Simulation summary

With r2SCAN molecular dynamics, we obtain for one impact of a neutral 25 eV Ar atom on bare Mo(110) slab (normally incident on a substrate at 0 K, aimed 0.1 Å off the outermost molybdenum atom, along a line 0.10 Å from top-layer molybdenum and 1.47 Å from molybdenum 2.1 Å beneath the top, depths from the outermost substrate atom, negative on the vacuum side) (remark: one trajectory, not a mean) a depth z of the projectile 1.2 fs into the simulation of -4.17 Å, a depth z of the projectile 7.1 fs into the simulation of -3.52 Å, a depth z of the projectile 13 fs into the simulation of -2.87 Å, a depth z of the projectile 19 fs into the simulation of -2.22 Å, a depth z of the projectile 25.5 fs into the simulation of -1.59 Å and a depth z of the projectile 28.5 fs into the simulation of -1.42 Å.